Calculated properties

Task: estimate the r2SCAN+rVV10 result for CaSbS2F (P4/nmm).
Answer: mean Bader charge on calcium atoms 1.63 e, mean Bader charge on antimony atoms 1.26 e, mean Bader charge on sulfur atoms -1.02 e and mean Bader charge on fluorine atoms -0.85 e